Simulation summary

AuAg4In3 (P-6m2, #187), Mg on the In site (next to 12 In), 1 in 12 by MACE-MPA-0 (machine-learned potential) -> ΔE_sub -0.36 eV
ZrSiC2 (P3m1), Ga substituting for Si (site 3 of 3), 1 in 9 by PET-OMAD-S (machine-learned potential) -> ΔE_sub 1.67 eV